- GaN(10-10), with one NH2 on each top Ga and one H on each top N, N atom (in H3N2; bonded to 2 H and N; accepting an H bond from N, donating an H bond to N) of the adsorbed product of the step NH2* + N2H4 → NHNH2* + NH3, coverage 1.01 per nm²: r2SCAN on r2SCAN+rVV10 geometries (remark: the product may have lower forms) Bader charge of N (ground state) -0.86 e, Bader charge of N (with the core hole, counting its charge) -0.95 e, adsorbate's gain of Bader electrons with the core hole (which overstates the charge transfer) 0.26